DFT results

Compound; System; Functional; Remark; Elastic constant C44 [GPa]; Elastic constant C55 [GPa]; Elastic constant C66 [GPa]
polar o-HfO₂ with 3.12% of the cations replaced by Sr and 1.56% of the O sites left vacant as compensation; biaxially strained (-2%) (111) film, one Hf₃₁SrO₆₃ special quasi-random supercell, monodomain state, direction 1 the long axis and direction 3 the polar axis, with P measured from fluorite; r2SCAN+rVV10; not checked against measurements; 98; 100; 136